DFT results

Formula & Case & Theory & Remark & C_Q(¹⁷O) [MHz] \\
\hline
amorphous In-Ga-Zn-O (In:Ga:Zn = 1:4:1) & O atom (bonded to 2 Ga and 1 Zn; 3.27 Å from the defect) at interstitial H (charge -1; as a hydroxyl; nearest metals Ga at 2.4 Å, Ga at 2.4 Å, Ga at 2.5 Å, In at 2.7 Å and In at 2.9 Å) & LAK on r2SCAN geometries & such values missed their lab check; a learned potential made the glass; metals trap two of the electrons, and in HSE06 such forms are almost never as stable as charge +1; includes a lasting rearrangement of the glass & 4.73 \\